Ba$_{4}$Sr$_{12}$LaAsS$_{16}$ (P-1) by HSE06 → calculated least direct gap 2.17 eV